Within r2SCAN+U, the (10-17) surface plane of alpha-sodium ferrite (terminated by a half-occupied layer of Na over O) is found to have an E_surf of 0.9 J m⁻². Within DFT-HSE06, the (Be(i)–As(N)) defect complex in wurtzite gallium nitride [P6_3mc] is found to have a magnetic moment (q = +2) of 0 Bohr magnetons. The (01-12) surface plane of rhombohedral calcium zirconate [R-3] (terminated by O over O and Ca, from the bulk band edges) was studied in DFT-HSE06, where its VBM depth below vacuum equals 6.5 eV. The V(Mg)^0 defect in rhombohedral ordered Mg0.5Cd0.5S [R3m] (Mg-rich) was studied in DFT-r2SCAN, where its change in total magnetic moment equals 0.0 Bohr magnetons.